An ordered alloy with Pb on 1 of 16 Mo sites in Mo (Im-3m) (neutral Mo15Pb cell of symmetry Pm-3m, in tension along [100], other stresses relaxed) was studied in r²SCAN, where its transverse strain along [010] at 15% tensile strain equals -4.7 % and its transverse strain along [010] at 17.5% tensile strain equals -5.7 %.
An O atom (bonded to 3 Ga; 3.05 Å from the defect) at interstitial H (charge +1; as a hydroxyl; nearest metals Ga at 2.4 Å, Ga at 2.6 Å, Zn at 2.6 Å, Ga at 2.6 Å and Zn at 3.2 Å) in amorphous Ga-Zn oxide (Ga:Zn = 2:1) was studied in r²SCAN (remark: not checked against measurements; a learned potential made the glass; without the cell's charged background, about 0.2 eV higher per unit of positive charge; with the core hole its sign may differ), where its initial-state O 1s binding energy relative to the average for oxygen in the defect-free film equals 0.69 eV and its initial-state oxygen 1s core-electron binding energy minus that of the same atom without the defect equals 0.27 eV.
Within r2SCAN+rVV10, a surface O atom (bonded to 2 Zr, and to C of the adsorbate; 0.1 Å above the adsorbate-free surface's top heavy atom) beside intact adsorbed W(CO)6 on clean monoclinic ZrO2(-111) slab (at a coverage of 0.75/nm²) is found to have a min. O-Zr bond distance of 2.14 Å, an O-Zr bond length (max) of 2.32 Å and an interatomic distance of the O-C bond (substrate to adsorbate) of 1.32 Å.
Within DD-PBE0 on HSE06 geometries, a Ta atom occupying an Al lattice site (Ta_Al) in wurtzite AlN (No. 186) (charge +1, spin 1/2, about Cs symmetry, nucleus: Al with 4 N at 1.86 to 1.90 Å, 3.2 Å from the atom with the most spin, mean of 2 alike) is found to have a N↑ − N↓ in the atom's Voronoi cell of 0.008 electrons.